DFT results

Crystal; Symmetry; Theory; Interband ε2 (0.5 eV); Interband ε2 (0.75 eV); Interband ε2 (1 eV); Interband ε2 (1.25 eV); Interband ε2 (1.5 eV); Interband ε2 (2 eV)
Fr3AuPo; P63/m, #176; r2SCAN+rVV10; 9.8; 0.25; 0.26; 0.89; 0.54; 0.68